methylated amorphous SiO₂ with 2.8 × 10¹⁴ Si-CH₃/cm² and 1.4 × 10¹⁴ OH/cm² (SiOCH model), reaction O-H* + Ru(C6H6)(chd) → O-Ru(chd)(C6H6·H)* (Ru(C6H6)(chd) = (benzene)(1,3-cyclohexadiene)ruthenium), lateral cell area 1.45 nm², under 10 Pa of gas
functional: transition-state theory on ωB97M-V//r2SCAN+rVV10
remark: r2SCAN+rVV10 missed its lab check on sticking probabilities; a higher saddle may lie on the way; a lower path may exist; one patch of a glass that a learned potential made; the slab may have a lower form; with estimated vibrations
log k (base 10, k in s⁻¹) for the surface reaction from the adsorbed state at 250 °C: -6.9